According to transition-state theory on optB88-vdW//r2SCAN+rVV10 (no better than guessing on published processes), the initial uptake of tetrakis(dimethylamido)hafnium after the inhibitor iodoethane (100 Pa; a full layer wherever it stays) on bare Ru(0001) versus amorphous HfO2 with 6.7 OH per nm² (precursor at 10 Pa) (remark: r2SCAN+rVV10 missed its lab check on sticking probabilities; first steps on ideal surfaces, not a film's selectivity; one patch of a glass that a learned potential made; this approach missed its lab check on selectivity; uptake on HfO2 may be too high; uptake on Ru(0001) may be too high) has a log10 of the uptake rate on Ru(0001) over that on HfO2 (150 °C) of -6.7 and a log10 of the uptake rate on Ru(0001) over that on HfO2 (250 °C) of -7.4.